## diamond cubic Si (Fd-3m), Au on Si's site next to interstitial Na, charge +1, spin 1/2, about Cs symmetry, nucleus: Na with 9 Si at 2.52 to 2.84 Å and 1 Au at 2.68 Å, part of the defect, 4.47 Å from the atom with the most spin
PBEsol on HSE06 geometries results
remark: the ground state is unsure
e²qQ/h for ²³Na: -0.68 MHz
spin density integrated over the atom's Voronoi cell: 0.005 electrons

## MgO (Fm-3m), Na on Mg's site next to Ti on Mg's site, charge -1, spin 1, about C2v symmetry, nucleus: Na with 6 O at 2.21 to 2.23 Å, part of the defect, 2.96 Å from the atom with the most spin
DD-PBE0 on HSE06 geometries results
e²qQ/h for ²³Na: 0.39 MHz
spin density integrated over the atom's Voronoi cell: 0.003 electrons